Calculated properties

formula	space group	case	functional	remark	result
CsRbSnF4	Pnma	-	r2SCAN+rVV10	-	density 4.40 g/cm^3; ΔE vs. competing phases 31 meV per atom; cohesive energy per atom 4.01 eV atom⁻¹
KBr2Cl	P4/mmm	-	r2SCAN+rVV10	-	theoretical Kane parameter E_p for the transition across the lowest direct bandgap 0.01 eV
Ba2PtCu	P63/mmc	-	DFT-PBEsol	-	magnetization M 0.00 μ_B/atom
Zr3Cu3Sb4	I-43d	compare: mixture	DFT (LDA)	-	DFT-LDA bandgap E_g 0.00 eV
HfNi2Si2	I4/mmm	-	DFT (r2SCAN)	-	mean atomic volume 13.3 Å^3/atom
CuGa3P2S2	Pmn21	temperature: 300	Boltzmann equation in PET-MAD, on a structure that the potential relaxed and DFT didn't	-	average phonon thermal conductivity at 300 K from Boltzmann transport with an ML potential 14.62 W m⁻¹ K⁻¹; maximum directional lattice thermal conductivity κ_lat at T = 300 K (BTE with MLIP force constants) 15.74 W m⁻¹ K⁻¹; κ_L along the lowest-κ direction at 300 K (MLIP, BTE) 13.46 W m⁻¹ K⁻¹; max/min LTC anisotropy at 300 K (MLIP-BTE) 1.17; Tr(κ_L)/3 of the isotope-pure crystal at 300 K from the phonon Boltzmann equation with an ML interatomic potential 14.74 W m⁻¹ K⁻¹; phonon ⟨Γ/ω⟩ at 300 K (MLIP, BTE) 1.7 %
BaMgNH	R3m	-	DFT (r2SCAN)	-	theoretical minimum vertical gap between the valence and conduction bands 2.44 eV
Na2NiIrH6	Fm-3m	-	DFT (r2SCAN)	the magnetic order is undecided	maximum on-site magnetic moment 0.71 μ_B; volume magnetization μ_0M 0.00 T; Fermi-level spin polarization magnitude 0.0 %; ferromagnetic stabilization energy relative to the lowest competing magnetic order -2.4 meV per magnetic atom
ordered CsSn0.5Ge0.5Br3	Amm2	-	r2SCAN+rVV10	-	formation energy per atom -1.29 eV atom⁻¹
In2Si2O7	C2/m	-	hybrid DFT (HSE06)	-	theoretical energy band gap 4.72 eV
LuAuAl	Pnma	-	DFT (r2SCAN)	-	mean atomic volume 19.7 Å^3/atom
Pd3Be	I-42m	-	DFT (r2SCAN)	-	magnetization M 0.00 μ_B/atom
RbAgAu2Te2	C2/m	-	r2SCAN+rVV10	without LO-TO splitting	ω_max(Γ) 212 cm-1
Ag2WS4	I-42m	-	rev-vdW-DF2	-	density 5.18 g/cm^3; ΔE vs. competing phases 116 meV per atom
Li2CoO3	C2/m	-	harmonic phonons (r2SCAN+U, with PBEsol+U's Born charges)	-	lowest ω_opt(Γ) (r2SCAN+U, < 0 if imaginary) 214 cm-1; max. phonon frequency at q = 0 (r2SCAN+U, without NAC) 646 cm-1; min ω_ph(q) over cell-doubling q (r2SCAN+U, < 0 if imaginary) 99 cm-1; r2SCAN+U most negative phonon frequency (0 if no imaginary modes) 0 cm-1; highest lattice vibrational frequency from r2SCAN with a Hubbard U correction 705 cm-1; average vibrational frequency from r2SCAN with a Hubbard U correction 421 cm-1
Y3Ni4Sn13	Pm-3n	-	a learned potential, on a structure that the potential relaxed and DFT didn't	-	V_MLIP (MLIP-relaxed geometry, not DFT-relaxed) 21.39 Å^3/atom; MLIP formation energy (MLIP-relaxed structure, no DFT relaxation) -0.396 eV atom⁻¹; machine-learned force field energy above the hull of competing phases (MLFF-optimised geometry, not optimised by DFT) 63 meV per atom
AcCuO3	Pm-3m	-	r2SCAN, for the best-conducting or the mean polarisation	-	ħω at interband Im ε = 1 (best-conducting or mean polarization) 0.72 eV
Ti2NbB4	Immm	-	DFT (r2SCAN)	-	density 5.54 g/cm^3; ΔE vs. competing phases 35 meV per atom; cohesive energy per atom 6.72 eV atom⁻¹; density of states at the Fermi level 0.29 per eV per atom
LiHfF5	C2/c	-	DFT (r2SCAN)	-	magnetization M 0.00 μ_B/atom
Pt2Bi3Te	P3m1	-	DFT (r2SCAN)	-	magnetization M 0.00 μ_B/atom
K2TaSbO6	Imma	element: Sb	r2SCAN, harmonic	-	r2SCAN-calculated lowest optical vibrational frequency at Γ (minus sign for imaginary modes) 53 cm-1; highest zone-centre mode frequency from r²SCAN, neglecting LO–TO splitting 870 cm-1; lowest r2SCAN phonon frequency at zone-boundary points q = G/2 (negative if imaginary) 51 cm-1; most negative vibrational frequency with the r2SCAN meta-GGA (0 if all frequencies are real) 0 cm-1; maximum phonon frequency (r2SCAN) 878 cm-1; r2SCAN phonon frequency averaged over all modes 338 cm-1
ZrNF	P21/c	-	r2SCAN+D4	-	theoretical energy band gap 2.58 eV
MgOsH8	I-42m	-	DFT (r2SCAN)	-	mean atomic volume 8.5 Å^3/atom
LiCaBiTe	P4/nmm	-	r2SCAN+rVV10	-	photon-energy span of the optically clear window above the lowest-lying plasmon mode 0.00 eV; spectral bandwidth of optical hyperbolicity 1.71 eV; CIE 1976 a,b chroma 27; perceptual lightness L* 60; CIELAB a* 27; b* component in CIE L*a*b* color space 5